Calculated properties

Ca1 Ni1 P2 Rh1 (I-4m2) was studied in DFT (r2SCAN), where its plasma frequency equals 3.48 eV, its rms Fermi velocity equals 3.70 ×10⁵ m/s, its resistivity times mean free path equals 17.9 ×10⁻¹⁶ Ω m², its lowest plasma frequency equals 2.68 eV, its highest plasma frequency equals 4.69 eV and its resistivity times mean free path along best axis equals 10.9 ×10⁻¹⁶ Ω m².
Au1 Mg2 Sr2 (C2/c) was studied in DFT (r2SCAN), where its plasma frequency equals 3.17 eV, its rms Fermi velocity equals 4.22 ×10⁵ m/s, its resistivity times mean free path equals 22.0 ×10⁻¹⁶ Ω m², its lowest plasma frequency equals 2.66 eV, its highest plasma frequency equals 3.76 eV and its resistivity times mean free path along best axis equals 17.0 ×10⁻¹⁶ Ω m².
Within DFT (r2SCAN), Au6 Ca3 Cu1 Ge4 (Imm2) is found to have a plasma frequency of 3.69 eV, a rms Fermi velocity of 5.75 ×10⁵ m/s, a resistivity times mean free path of 22.7 ×10⁻¹⁶ Ω m², a lowest plasma frequency of 2.65 eV, a highest plasma frequency of 5.05 eV and a resistivity times mean free path along best axis of 12.9 ×10⁻¹⁶ Ω m².
Ca8 Mg2 Ni1 (C2/m) was studied in DFT (r2SCAN), where its plasma frequency equals 2.96 eV, its rms Fermi velocity equals 3.47 ×10⁵ m/s, its resistivity times mean free path equals 21.3 ×10⁻¹⁶ Ω m², its lowest plasma frequency equals 2.87 eV, its highest plasma frequency equals 3.04 eV and its resistivity times mean free path along best axis equals 19.5 ×10⁻¹⁶ Ω m².
Ag1 Ca1 La1 Pt1 (Amm2) was studied in DFT (r2SCAN), where its plasma frequency equals 3.73 eV, its rms Fermi velocity equals 4.58 ×10⁵ m/s, its resistivity times mean free path equals 17.1 ×10⁻¹⁶ Ω m², its lowest plasma frequency equals 3.17 eV, its highest plasma frequency equals 4.06 eV and its resistivity times mean free path along best axis equals 14.8 ×10⁻¹⁶ Ω m².
Within DFT (r2SCAN), C1 Ge1 Ti1 V1 (P6_3mc) is found to have a plasma frequency of 4.43 eV, a rms Fermi velocity of 4.66 ×10⁵ m/s, a resistivity times mean free path of 12.7 ×10⁻¹⁶ Ω m², a lowest plasma frequency of 3.96 eV, a highest plasma frequency of 4.64 eV and a resistivity times mean free path along best axis of 11.5 ×10⁻¹⁶ Ω m².
Cu1 Ni9 Rh2 (P4/mmm) was studied in DFT (r2SCAN), where its plasma frequency equals 5.32 eV, its rms Fermi velocity equals 3.64 ×10⁵ m/s, its resistivity times mean free path equals 8.41 ×10⁻¹⁶ Ω m², its lowest plasma frequency equals 5.00 eV, its highest plasma frequency equals 5.47 eV and its resistivity times mean free path along best axis equals 7.52 ×10⁻¹⁶ Ω m².
Within r²SCAN+U, Cu1 O6 Ru1 Sr2 (I4/m) is found to have a plasma frequency of 1.46 eV, a rms Fermi velocity of 1.43 ×10⁵ m/s, a resistivity times mean free path of 35.9 ×10⁻¹⁶ Ω m², a lowest plasma frequency of 1.30 eV, a highest plasma frequency of 1.54 eV and a resistivity times mean free path along best axis of 34.7 ×10⁻¹⁶ Ω m².
Within DFT (r2SCAN), Hf1 Mg1 Ni2 (Fm-3m) is found to have a plasma frequency of 5.86 eV, a rms Fermi velocity of 5.46 ×10⁵ m/s and a resistivity times mean free path of 8.05 ×10⁻¹⁶ Ω m².
Within DFT (r2SCAN), Hf1 Pd2 Pt5 (Fmmm) is found to have a plasma frequency of 4.11 eV, a rms Fermi velocity of 3.39 ×10⁵ m/s, a resistivity times mean free path of 11.1 ×10⁻¹⁶ Ω m², a lowest plasma frequency of 3.69 eV, a highest plasma frequency of 4.55 eV and a resistivity times mean free path along best axis of 9.44 ×10⁻¹⁶ Ω m².
SrCa3Au (Cm) was studied in DFT (r2SCAN), where its plasma frequency equals 2.34 eV, its rms Fermi velocity equals 3.05 ×10⁵ m/s, its resistivity times mean free path equals 30.1 ×10⁻¹⁶ Ω m², its lowest plasma frequency equals 2.04 eV, its highest plasma frequency equals 2.59 eV and its resistivity times mean free path along best axis equals 25.7 ×10⁻¹⁶ Ω m².
V5Fe4Co (P4/mmm) was studied in DFT (r2SCAN), where its plasma frequency equals 3.81 eV, its rms Fermi velocity equals 2.84 ×10⁵ m/s, its resistivity times mean free path equals 10.5 ×10⁻¹⁶ Ω m², its lowest plasma frequency equals 2.76 eV, its highest plasma frequency equals 4.23 eV and its resistivity times mean free path along best axis equals 8.66 ×10⁻¹⁶ Ω m².